Calculated properties

At the PET-MAD-S 1.6 (machine-learned potential) level, Sc2In2S (R-3m) shows a formation energy of -1.04 eV per atom.
At the optB86b-vdW level, HfAuIn (P6̄m2, #187) (remark: doubtful: it includes the strain energy of another functional's geometry) shows a formation energy of -0.30 eV per atom.
According to r2SCAN+D3(BJ)-ATM+SOC, an ultrathin sheet of ordered InSe₀.₅S₀.₅ (Pmn2₁, #31) (1 layer) has a formation energy of -0.66 eV per atom.
At the BEEF-vdW level, TiNbGe (P6̄2m, #189) (remark: doubtful: it includes the strain energy of another functional's geometry) shows a formation energy of -0.53 eV per atom.
At the DFT-LDA level, Ir₃SeSTe₄ (Cm, #8) (remark: doubtful: it includes the strain energy of another functional's geometry) shows a formation energy of -0.35 eV per atom.
At the r2SCAN+SOC level, HfTi₃C₂N₂ (R3m, #160) (remark: doubtful: it includes the strain energy of another functional's geometry) shows a formation energy of -1.49 eV per atom.
According to mBEEF, LiAuH₂ (R3̄m, #166) (remark: doubtful: it includes the strain energy of another functional's geometry) has a formation energy of -0.28 eV per atom.
According to MACE-MPA-0 (machine-learned potential), Ni₂CoCu₅Al₈ (Amm2, #38) has a formation energy of -0.37 eV per atom.
At the DFT (r2SCAN) level, tetragonal YNbO₄ (I4₁/a, #88) shows a formation energy of -3.52 eV per atom.
At the SevenNet-0 (machine-learned potential) level, ordered ZnSe₀.₁₂₅Te₀.₈₇₅ (Pmm2, #25) shows a formation energy of -0.51 eV per atom.
According to DFT (r2SCAN), Ag2GaBO4 (I-4) has a formation energy of -1.48 eV per atom.
At the DFT (PBEsol) level, CaMg₂CdSe₄ (I4/mmm, #139) shows a formation energy of -1.22 eV per atom.